Computed values

In3N2P (space group P1), Si_N (site 2 of 4), 1 in 16 | DFT (r2SCAN) | cell length a: 3.769 Å | lattice constant b: 6.258 Å | lattice constant c: 9.745 Å | relative change in volume per atom: 1.643 %
Cu2ZnI4 (space group I-42m), (101) slab, 10.6 Å film | sX-LDA | electron affinity χ: 3.2 eV